crystal, space group, method, mean Bader charge (Ca) [e], mean Bader charge (Pt) [e], mean Bader charge (Zn) [e]
Ca1 Pt1 Zn2, "Cmcm, No. 63", r²SCAN, 1.40, -1.44, 0.02